Computed values

Q: What does DFT-HSE06 give for L12 Ni$_3$Si (+2% (110) biaxial strain)?
A: The computed band gap is 0.00 eV.
When unstrained Ni3Si (Pm-3m) is measured, the band gap is 0 eV (metallic, no gap).